Relaxed structures from a DFT study of interstitial O near the interface of SiO2 on Si(001)

They can include metastable forms and reference structures, such as a clean host or a free molecule. Learned potentials proposed many of the starting structures, and made any amorphous part.

A periodic cell (H6O87Si166), relaxed in r2SCAN:
259
Lattice="12.1738 0 0 0 12.1738 0 -0.3008 0.1299 29.8115" pbc="T T T"
O 5.971 6.081 0.094
Si 9.361 11.258 0.109
O 3.807 1.401 0.202
Si 2.462 8.958 0.4
Si 2.258 0.933 0.533
O 10.42 10.096 0.472
Si 4.483 5.563 0.632
Si 11.729 7.684 0.627
Si 7.116 10.577 0.624
Si 5.286 1.934 0.688
Si 11.907 3.921 0.72
Si 7.46 6.628 0.663
Si 9.56 3.294 0.883
O 9.885 0.313 1.007
Si 2.322 10.993 1.673
Si 3.52 7.351 1.819
Si 6.113 0.093 1.913
Si 1.115 2.448 1.938
Si 7.205 8.599 1.925
Si 10.91 9.44 1.917
Si 8.416 4.978 2.025
Si 12.105 5.876 1.977
Si 4.822 3.748 2.063
Si 9.663 1.407 2.21
Si 4.173 11.575 3.136
Si 5.328 8.022 3.234
Si 0.515 10.429 3.157
Si 2.918 3.156 3.305
Si 1.766 6.653 3.254
Si 9.041 9.105 3.323
Si 7.804 0.704 3.423
Si 11.582 1.798 3.44
Si 6.646 4.3 3.399
Si 10.249 5.567 3.378
Si 3.545 1.237 4.55
Si 1.126 8.562 4.537
Si 5.996 6.193 4.634
Si 4.75 9.819 4.618
Si 10.877 3.693 4.687
Si 2.367 4.931 4.717
Si 8.44 10.976 4.658
Si 12.125 12.125 4.712
Si 7.209 2.5 4.776
Si 9.654 7.356 4.753
Si 1.78 0.627 6.005
Si 5.333 1.859 6.002
Si 0.521 4.321 6.039
Si 4.205 5.546 6.032
Si 11.523 7.985 6.013
Si 2.931 9.172 5.965
Si 6.591 10.386 5.999
Si 10.258 11.574 6.034
Si 9.066 3.087 6.073
Si 7.803 6.748 6.053
Si 5.99 0.05 7.355
Si 9.67 1.243 7.392
Si 1.144 2.47 7.36
Si 4.781 3.695 7.373
Si 8.432 4.917 7.412
Si -0.074 6.149 7.385
Si 3.568 7.369 7.372
Si 7.198 8.575 7.396
Si 10.874 9.775 7.405
Si 2.358 10.987 7.367
Si 7.819 0.655 8.725
Si 11.496 1.873 8.736
Si 2.959 3.1 8.728
Si 10.274 5.535 8.749
Si 1.752 6.741 8.74
Si 0.526 10.419 8.74
Si 4.179 11.611 8.719
Si 6.603 4.285 8.756
Si 5.389 7.951 8.764
Si 9.032 9.165 8.753
Si -0.072 0.073 10.113
Si 3.567 1.272 10.081
Si 7.238 2.472 10.114
Si 10.906 3.702 10.109
Si 2.371 4.913 10.107
Si 5.984 6.1 10.138
Si 9.62 7.329 10.114
Si 1.117 8.573 10.066
Si 4.8 9.811 10.076
Si 8.428 11.013 10.091
Si 5.394 1.859 11.444
Si 11.457 7.969 11.421
Si 2.955 9.207 11.374
Si 10.25 11.652 11.441
Si 1.752 0.698 11.474
Si 9.07 3.113 11.469
Si 0.575 4.291 11.48
Si 4.16 5.505 11.525
Si 7.818 6.685 11.509
Si 6.61 10.402 11.46
Si 2.335 10.994 12.749
Si 5.999 0.055 12.827
Si 9.685 1.31 12.831
Si -0.072 6.142 12.758
Si 3.543 7.432 12.764
Si 7.176 8.545 12.794
Si 10.817 9.799 12.752
Si 1.194 2.498 12.919
Si 4.811 3.639 12.866
Si 8.459 4.87 12.925
Si 1.672 6.949 14.088
Si 8.984 9.209 14.111
Si 0.472 10.43 14.059
Si 4.161 11.494 14.125
Si 7.832 0.75 14.166
Si 11.496 1.923 14.235
Si 10.369 5.532 14.195
Si 5.359 7.947 14.171
Si 3.105 2.884 14.315
Si 6.596 4.213 14.285
O 2.289 5.88 15.145
Si 9.707 7.417 15.432
Si 8.368 11.066 15.438
Si 5.966 6.128 15.503
Si 0.998 8.669 15.5
Si -0.102 12.189 15.466
Si 3.617 0.993 15.649
Si 10.951 3.736 15.649
Si 4.787 9.743 15.558
Si 7.167 2.387 15.765
Si 2.711 4.514 15.928
Si 7.938 6.59 16.652
Si 10.267 11.434 16.745
Si 2.829 9.296 16.793
Si 6.447 10.912 16.79
Si 8.915 3.562 16.899
Si 11.242 8.476 16.867
Si 1.794 12.211 16.858
Si 5.555 1.031 17.02
Si 0.702 4.18 17.052
O 8.319 5.074 17.142
Si 4.517 5.392 17.204
O 10.701 9.951 17.298
O 2.338 10.75 17.37
O 0.506 5.697 17.624
H 10.007 0.149 17.91
O 7.825 7.607 17.925
H 5.29 4.36 17.955
O 3.058 8.271 18.069
O 6.905 10.154 18.186
O 1.296 0.678 18.271
O 11.421 7.801 18.341
O 9.262 3.105 18.437
O 0.844 3.233 18.373
Si 4.169 7.236 18.667
Si 11.791 6.315 18.825
Si 7.019 8.669 18.829
O 10.45 5.438 18.993
O 5.513 8.1 18.974
Si 1.554 2.004 19.14
Si 4.593 1.349 19.214
O 3.17 2.189 19.249
Si 9.723 4.136 19.612
O 4.319 12.021 19.81
O 5.598 2.147 20.207
O 0.475 6.349 20.175
O 3.722 6.713 20.164
O 7.819 8.798 20.225
O 8.45 4.651 20.444
O 10.795 3.376 20.519
O 0.806 1.852 20.566
H 2.136 10.99 20.6
O 6.089 5.723 20.795
O 7.986 1.458 21.061
H 2.442 7.952 21.147
O 8.699 11.134 21.14
Si 3.465 11.38 21.059
O 10.573 0.843 21.172
Si 11.538 2.151 21.238
Si 4.723 6.347 21.407
Si 6.549 2.035 21.512
Si 7.298 4.93 21.519
Si 8.117 9.683 21.547
Si 9.084 0.431 21.662
Si 0.562 6.933 21.674
O 4.221 10.088 21.676
O 1.752 8.014 21.816
O 6.753 3.523 22.113
O 11.341 7.647 22.051
O 3.354 0.341 22.211
O 5.079 7.69 22.219
O 4.024 5.228 22.335
O 6.728 9.811 22.351
O 9.206 9.016 22.515
O 5.865 1.083 22.643
O 0.769 5.651 22.642
Si 5.237 9.252 22.602
O 11.764 2.623 22.767
O 7.791 5.851 22.76
Si 4.338 1.132 23.214
O 3.893 2.678 23.178
O 9.967 4.562 23.211
Si 10.409 8.229 23.22
O 8.989 0.548 23.276
Si 3.877 4.224 23.595
Si 10.989 3.504 23.881
Si 8.961 5.653 23.862
O 9.762 7.03 24.107
Si 1.069 5.298 24.182
O 11.296 9.152 24.22
O 4.963 9.427 24.197
O 2.454 4.5 24.296
O 11.27 0.235 24.463
Si 9.822 0.937 24.599
O 4.244 0.446 24.685
O 5.042 4.499 24.694
O 10.075 2.523 24.779
O -0.097 4.32 24.756
O 1.131 6.667 25.023
O 1.684 12.001 24.953
O 4.801 7.044 25.131
O 8.379 5.121 25.263
Si 5.425 8.501 25.45
O 7.053 8.491 25.594
Si 0.206 12.163 25.599
Si 11.174 9.382 25.829
Si 3.075 12.276 25.753
O 9.036 0.441 25.895
Si 4.941 5.615 25.865
O 9.578 9.434 26.079
O -0.25 10.755 26.298
Si 1.107 7.376 26.473
O 2.252 8.521 26.497
O 0.302 1.325 26.556
O 11.854 8.138 26.633
Si 8.065 9.263 26.607
O 2.899 1.396 26.723
Si 7.744 5.072 26.74
O 3.297 11.004 26.72
O 3.667 5.255 26.77
O 6.275 5.742 26.758
O 7.439 10.744 26.817
O 4.81 8.971 26.878
O 7.455 3.545 27.169
Si 3.314 9.479 27.248
Si 8.257 12.09 27.185
Si 1.547 1.931 27.449
O 1.741 3.551 27.611
O 1.37 6.208 27.585
O 7.249 1.03 27.763
Si 2.465 5.01 27.811
O 8.73 5.866 27.759
O 8.17 8.465 28.007
Si 7.274 2.517 28.395
O 9.314 11.731 28.354
Si 8.737 7.15 28.783
O 3.015 9.388 28.838
O 1.261 1.213 28.876
H -0.168 4.294 29.123
O 5.881 2.627 29.23
H 6.031 10.49 29.19
O 8.551 2.798 29.34
O 3.147 5.163 29.275
O 10.266 7.425 29.316
O 0.667 8.465 29.808

A periodic cell (H6O87Si166), relaxed in r2SCAN:
259
Lattice="12.1738 0 0 0 12.1738 0 -0.3008 0.1299 29.8115" pbc="T T T"
O 0.98 8.344 -0.001
O 5.984 6.097 0.093
Si 9.38 11.267 0.11
O 3.818 1.413 0.202
Si 2.474 8.963 0.407
Si 2.271 0.942 0.538
O 10.441 10.107 0.475
Si 4.496 5.575 0.631
Si 11.742 7.692 0.631
Si 7.134 10.59 0.625
Si 5.297 1.945 0.688
Si 11.924 3.933 0.719
Si 7.471 6.647 0.664
Si 9.576 3.309 0.881
O 9.905 0.329 1
Si 2.34 11.002 1.676
Si 3.536 7.361 1.825
Si 6.128 0.106 1.912
Si 1.134 2.463 1.938
Si 7.22 8.615 1.928
Si 10.927 9.45 1.921
Si 8.437 4.998 2.019
Si 12.125 5.887 1.979
Si 4.841 3.762 2.061
Si 9.682 1.42 2.204
Si 4.191 11.587 3.137
Si 5.344 8.038 3.237
Si 0.532 10.441 3.159
Si 2.937 3.172 3.303
Si 1.784 6.666 3.258
Si 9.058 9.12 3.324
Si 7.822 0.72 3.416
Si 11.6 1.814 3.436
Si 6.667 4.321 3.391
Si 10.268 5.583 3.377
Si 3.566 1.254 4.545
Si 1.146 8.578 4.54
Si 6.019 6.21 4.634
Si 4.77 9.836 4.622
Si 10.901 3.709 4.683
Si 2.39 4.946 4.718
Si 8.458 10.995 4.654
Si -0.032 12.142 4.71
Si 7.236 2.524 4.764
Si 9.677 7.372 4.751
Si 1.799 0.645 6
Si 5.36 1.888 5.986
Si 0.545 4.336 6.038
Si 4.229 5.564 6.031
Si 11.543 8.004 6.015
Si 2.95 9.191 5.968
Si 6.614 10.405 5.999
Si 10.273 11.596 6.031
Si 9.091 3.106 6.067
Si 7.829 6.765 6.051
Si 6.021 0.087 7.337
Si 9.69 1.266 7.391
Si 1.171 2.487 7.359
Si 4.808 3.712 7.37
Si 8.461 4.932 7.407
Si -0.05 6.165 7.382
Si 3.591 7.388 7.37
Si 7.23 8.593 7.393
Si 10.893 9.8 7.399
Si 2.379 11.011 7.366
Si 7.839 0.682 8.726
Si 11.522 1.89 8.732
Si 2.987 3.118 8.728
Si 6.634 4.3 8.749
Si 10.302 5.547 8.748
Si 1.774 6.757 8.736
Si 0.541 10.447 8.736
Si 4.209 11.665 8.693
Si 5.417 7.973 8.753
Si 9.063 9.185 8.758
Si 4.857 9.873 10.022
Si -0.044 0.101 10.12
Si 3.593 1.3 10.095
Si 7.249 2.491 10.125
Si 10.929 3.711 10.109
Si 2.394 4.928 10.104
Si 6.014 6.115 10.12
Si 9.661 7.343 10.114
Si 1.138 8.598 10.05
Si 8.466 11.043 10.089
Si 2.998 9.307 11.28
Si 11.501 7.968 11.434
Si 6.642 10.444 11.445
Si 1.772 0.736 11.493
Si 5.406 1.895 11.479
Si 9.094 3.113 11.467
Si 0.599 4.291 11.481
Si 4.188 5.533 11.505
Si 7.845 6.705 11.491
Si 10.284 11.674 11.452
Si 3.621 7.546 12.615
Si 10.859 9.81 12.748
Si 2.37 11.022 12.734
Si 6.036 0.079 12.846
Si -0.017 6.13 12.775
Si 7.217 8.583 12.761
Si 9.708 1.323 12.857
Si 4.775 3.673 12.905
Si 8.47 4.877 12.894
Si 1.194 2.518 12.963
Si 1.829 6.973 13.954
Si 5.39 7.997 14.108
Si 9.017 9.231 14.093
Si 0.531 10.401 14.051
Si 4.184 11.524 14.123
Si 7.871 0.75 14.21
Si 10.379 5.511 14.167
Si 11.508 1.907 14.294
Si 6.605 4.23 14.264
Si 3.063 2.921 14.412
O 2.862 5.93 14.704
Si 6.04 6.193 15.433
Si 9.747 7.413 15.364
Si 1.111 8.603 15.445
Si 4.833 9.768 15.533
Si 8.424 11.053 15.487
Si -0.075 12.135 15.491
Si 3.61 0.997 15.668
Si 10.856 3.731 15.676
Si 7.127 2.401 15.768
Si 2.877 4.784 15.852
O 1.476 5.092 16.616
Si 7.978 6.645 16.606
Si 11.359 8.338 16.764
Si 2.896 9.282 16.772
Si 6.468 10.934 16.798
Si 10.353 11.289 16.804
Si 8.83 3.592 16.896
Si 1.814 12.178 16.879
Si 5.542 1.04 17.032
O 8.297 5.126 17.132
Si 4.676 5.467 17.193
O 10.826 9.789 17.304
Si 0.24 4.379 17.382
O 2.369 10.712 17.363
H 5.405 4.376 17.896
O 7.82 7.684 17.854
O 3.14 8.26 18.045
H 10.122 12.124 18.012
O 11.619 7.469 18.111
O 0.886 3.156 18.233
O 6.881 10.194 18.217
O 1.328 0.613 18.311
O 9.194 3.151 18.435
Si 4.249 7.249 18.682
Si 11.635 6.025 18.837
Si 7.052 8.704 18.832
Si 1.548 1.987 19.113
O 5.565 8.118 19.076
Si 4.577 1.36 19.228
O 10.119 5.6 19.238
O 3.157 2.201 19.253
Si 9.57 4.138 19.674
O 4.298 12.035 19.825
O 3.711 6.697 20.139
O 5.573 2.162 20.228
O 0.384 6.165 20.154
O 7.914 8.815 20.19
O 10.774 3.408 20.447
O 0.765 1.887 20.526
O 8.28 4.431 20.559
H 2.133 10.943 20.585
O 6.021 5.682 20.851
H 2.386 7.829 20.977
O 7.946 1.505 21.123
O 8.645 11.175 21.128
Si 3.445 11.369 21.062
O 10.525 0.886 21.156
Si 11.5 2.187 21.2
Si 4.655 6.331 21.428
Si 8.14 9.693 21.529
Si 6.483 2.024 21.56
Si 7.177 4.865 21.623
Si 0.518 6.854 21.61
O 1.692 7.96 21.634
Si 9.048 0.457 21.672
O 4.237 10.105 21.684
O 11.32 7.593 22.026
O 3.282 0.321 22.221
O 5.004 7.675 22.236
O 6.594 3.487 22.25
O 3.933 5.218 22.348
O 6.741 9.728 22.322
O 9.263 9.081 22.493
O 5.801 1.011 22.633
O 0.781 5.635 22.643
Si 5.232 9.234 22.596
O 11.732 2.665 22.725
O 7.72 5.822 22.81
Si 4.283 1.099 23.219
O 3.857 2.652 23.192
O 9.943 4.59 23.188
Si 10.42 8.226 23.195
O 8.981 0.525 23.289
Si 3.836 4.2 23.606
Si 10.96 3.526 23.856
Si 8.937 5.664 23.866
O 9.715 7.057 24.078
Si 1.054 5.289 24.188
O 11.329 9.119 24.205
O 4.981 9.429 24.194
O 2.419 4.46 24.33
O 11.273 0.261 24.461
Si 9.817 0.946 24.597
O 4.223 0.421 24.692
O 10.047 2.538 24.745
O -0.136 4.333 24.749
O 5.014 4.497 24.685
O 1.132 6.659 25.026
O 1.673 11.999 24.962
O 4.804 7.046 25.132
O 8.408 5.125 25.284
Si 5.431 8.502 25.449
O 7.058 8.486 25.597
Si 0.197 12.168 25.604
Si 11.181 9.372 25.809
Si 3.061 12.267 25.769
O 9.049 0.462 25.907
Si 4.936 5.612 25.859
O 9.583 9.428 26.04
O -0.262 10.753 26.283
Si 1.108 7.37 26.475
O 2.256 8.511 26.503
O 0.296 1.324 26.569
O 11.856 8.136 26.632
Si 8.079 9.265 26.594
O 2.895 1.392 26.731
Si 7.75 5.071 26.75
O 6.276 5.729 26.745
O 3.281 10.998 26.737
O 3.666 5.262 26.773
O 7.456 10.748 26.805
O 4.815 8.976 26.874
O 7.467 3.541 27.17
Si 8.269 12.093 27.188
Si 3.317 9.47 27.254
Si 1.545 1.932 27.457
O 1.746 3.551 27.62
O 1.367 6.204 27.591
O 7.261 1.026 27.778
Si 2.468 5.011 27.816
O 8.724 5.868 27.776
O 8.199 8.477 27.998
Si 7.287 2.518 28.4
O 9.329 11.727 28.352
Si 8.748 7.163 28.786
O 3.031 9.377 28.845
O 1.264 1.214 28.886
H -0.151 4.31 29.123
O 5.892 2.636 29.23
H 6.053 10.5 29.189
O 8.563 2.808 29.342
O 3.155 5.173 29.278
O 10.278 7.429 29.321

A periodic cell (H6O87Si166), relaxed in HSE06:
259
Lattice="12.1738 0 0 0 12.1738 0 -0.3008 0.1299 29.8115" pbc="T T T"
O 0.967 8.337 0.032
O 5.978 6.091 0.127
Si 9.369 11.268 0.135
O 3.816 1.388 0.246
Si 2.46 8.961 0.419
O 10.432 10.12 0.512
Si 2.265 0.931 0.565
Si 4.488 5.569 0.645
Si 5.295 1.927 0.714
Si 7.464 6.634 0.691
Si 11.726 7.691 0.654
Si 7.128 10.58 0.655
Si 11.908 3.922 0.76
Si 9.562 3.305 0.922
O 9.873 0.335 1.022
Si 2.326 10.991 1.7
Si 3.522 7.353 1.835
Si 6.118 0.09 1.943
Si 10.914 9.445 1.946
Si 1.119 2.447 1.967
Si 12.104 5.883 2.004
Si 7.209 8.604 1.952
Si 4.825 3.751 2.074
Si 8.418 4.988 2.055
Si 9.662 1.413 2.236
Si 0.522 10.427 3.182
Si 4.176 11.572 3.157
Si 2.924 3.159 3.321
Si 1.771 6.655 3.271
Si 5.327 8.024 3.251
Si 9.044 9.105 3.347
Si 7.806 0.703 3.448
Si 6.645 4.302 3.416
Si 10.252 5.572 3.403
Si 11.585 1.795 3.459
Si 3.548 1.238 4.561
Si 5.996 6.195 4.647
Si 1.131 8.561 4.554
Si 4.752 9.819 4.636
Si 10.88 3.692 4.699
Si 2.37 4.932 4.73
Si 8.443 10.975 4.677
Si -0.047 12.123 4.73
Si 7.209 2.503 4.791
Si 9.657 7.358 4.774
Si 1.783 0.629 6.014
Si 5.334 1.86 6.012
Si 0.524 4.321 6.047
Si 4.207 5.547 6.042
Si 11.527 7.987 6.027
Si 2.934 9.171 5.979
Si 6.593 10.385 6.011
Si 10.26 11.574 6.048
Si 9.068 3.089 6.082
Si 7.803 6.749 6.064
Si 5.992 0.051 7.361
Si 9.671 1.245 7.398
Si 1.146 2.471 7.364
Si 4.782 3.695 7.379
Si 8.434 4.917 7.417
Si -0.071 6.148 7.391
Si 3.571 7.369 7.381
Si 7.199 8.574 7.404
Si 10.877 9.775 7.414
Si 2.36 10.988 7.374
Si 7.821 0.656 8.726
Si 11.498 1.874 8.736
Si 2.96 3.099 8.73
Si 1.754 6.739 8.742
Si 0.528 10.422 8.743
Si 4.18 11.612 8.721
Si 6.604 4.285 8.757
Si 10.276 5.534 8.751
Si 5.391 7.95 8.769
Si 9.034 9.165 8.756
Si -0.071 0.075 10.111
Si 3.568 1.272 10.079
Si 7.239 2.472 10.112
Si 10.907 3.702 10.108
Si 2.373 4.912 10.105
Si 5.986 6.098 10.136
Si 9.62 7.327 10.111
Si 1.118 8.573 10.062
Si 4.803 9.812 10.073
Si 8.431 11.014 10.088
Si 5.396 1.859 11.438
Si 11.457 7.969 11.412
Si 2.956 9.208 11.364
Si 10.251 11.654 11.435
Si 1.752 0.7 11.468
Si 9.071 3.112 11.463
Si 0.577 4.288 11.474
Si 4.161 5.503 11.518
Si 7.819 6.681 11.504
Si 6.612 10.404 11.452
Si -0.075 6.142 12.743
Si 3.545 7.432 12.749
Si 10.819 9.799 12.739
Si 2.335 10.993 12.735
Si 6.002 0.057 12.817
Si 9.686 1.31 12.823
Si 7.178 8.545 12.777
Si 1.195 2.496 12.912
Si 4.81 3.637 12.857
Si 8.458 4.866 12.918
Si 0.475 10.427 14.042
Si 1.671 6.951 14.065
Si 5.362 7.947 14.149
Si 8.985 9.211 14.09
Si 4.162 11.494 14.104
Si 7.832 0.752 14.155
Si 11.497 1.921 14.225
Si 10.369 5.527 14.179
Si 3.105 2.881 14.306
Si 6.594 4.209 14.274
O 2.281 5.872 15.111
Si 9.708 7.417 15.404
Si 8.372 11.065 15.418
Si -0.101 12.183 15.447
Si 5.967 6.129 15.482
Si 1.004 8.667 15.482
Si 4.788 9.745 15.528
Si 3.618 0.987 15.629
Si 10.95 3.733 15.637
Si 7.16 2.384 15.754
Si 2.704 4.52 15.909
Si 7.94 6.594 16.624
Si 10.271 11.424 16.725
Si 11.244 8.467 16.839
Si 2.838 9.293 16.77
Si 6.447 10.91 16.758
Si 1.797 12.201 16.835
Si 8.908 3.565 16.88
Si 5.548 1.018 17.005
Si 0.703 4.174 17.039
O 8.318 5.077 17.104
Si 4.515 5.394 17.175
O 10.707 9.941 17.267
O 2.346 10.744 17.341
O 0.499 5.679 17.631
H 10.015 0.133 17.893
H 5.28 4.352 17.917
O 7.832 7.614 17.892
O 3.082 8.268 18.039
O 1.301 0.664 18.248
O 6.896 10.148 18.151
O 0.865 3.211 18.341
O 11.41 7.786 18.309
O 9.238 3.113 18.419
Si 4.184 7.232 18.646
Si 11.774 6.308 18.813
Si 7.027 8.671 18.8
O 10.437 5.431 18.983
O 5.53 8.088 18.951
Si 1.558 1.985 19.12
Si 4.589 1.317 19.211
O 3.172 2.163 19.241
Si 9.712 4.129 19.598
O 4.302 12.001 19.821
O 3.74 6.712 20.143
O 5.607 2.104 20.196
O 0.442 6.354 20.169
O 7.829 8.814 20.191
O 0.795 1.837 20.538
O 10.787 3.353 20.485
O 8.456 4.643 20.451
H 2.125 10.98 20.635
O 6.106 5.732 20.797
O 7.983 1.439 21.088
H 2.442 7.932 21.107
Si 3.458 11.372 21.082
O 10.569 0.834 21.173
Si 11.533 2.14 21.216
O 8.702 11.127 21.155
Si 4.73 6.343 21.393
Si 6.542 2.017 21.512
Si 7.3 4.918 21.52
Si 8.115 9.672 21.531
Si 9.088 0.419 21.679
Si 0.554 6.956 21.656
O 4.218 10.088 21.703
O 1.74 8.043 21.753
O 6.737 3.512 22.088
O 11.344 7.669 22.055
O 3.355 0.339 22.227
O 5.058 7.681 22.221
O 4.033 5.213 22.305
O 6.724 9.783 22.327
O 9.194 8.997 22.499
O 0.784 5.686 22.631
Si 5.236 9.238 22.607
O 5.856 1.086 22.655
O 11.762 2.626 22.739
O 7.786 5.814 22.778
Si 4.333 1.134 23.228
O 3.887 2.679 23.189
O 9.972 4.557 23.216
Si 10.397 8.228 23.218
O 9.011 0.535 23.293
Si 3.883 4.229 23.579
Si 11.003 3.5 23.865
Si 8.964 5.638 23.87
O 9.754 7.023 24.093
Si 1.079 5.312 24.164
O 11.266 9.152 24.228
O 4.987 9.412 24.204
O 2.465 4.522 24.274
O 11.286 0.239 24.488
Si 9.838 0.936 24.612
O 4.238 0.455 24.701
O -0.076 4.319 24.724
O 5.046 4.515 24.673
O 10.098 2.521 24.772
O 1.138 6.668 25.022
O 1.688 12.002 24.977
O 4.803 7.048 25.166
O 8.405 5.117 25.284
Si 5.429 8.503 25.474
O 7.052 8.501 25.634
Si 0.214 12.155 25.625
Si 11.172 9.372 25.838
Si 3.077 12.279 25.774
O 9.054 0.453 25.914
Si 4.947 5.604 25.866
O 9.583 9.418 26.113
O -0.249 10.742 26.303
Si 1.119 7.37 26.472
O 2.256 8.518 26.512
O 0.312 1.305 26.595
O 11.865 8.128 26.628
Si 8.071 9.269 26.64
O 2.904 1.391 26.749
O 3.294 11.005 26.736
Si 7.757 5.071 26.755
O 3.683 5.215 26.771
O 6.283 5.723 26.75
O 7.462 10.757 26.838
O 4.805 8.983 26.891
O 7.472 3.551 27.202
Si 8.28 12.101 27.206
Si 3.309 9.482 27.265
Si 1.555 1.924 27.478
O 1.749 3.544 27.638
O 1.392 6.198 27.575
O 7.279 1.041 27.785
Si 2.481 5 27.816
O 8.724 5.882 27.776
O 8.17 8.475 28.04
Si 7.289 2.523 28.425
O 9.325 11.734 28.381
Si 8.737 7.157 28.807
O 1.276 1.215 28.908
O 3.003 9.392 28.853
H -0.171 4.289 29.162
H 6.042 10.494 29.224
O 5.893 2.609 29.257
O 3.164 5.178 29.276
O 10.261 7.43 29.348
O 8.552 2.823 29.377
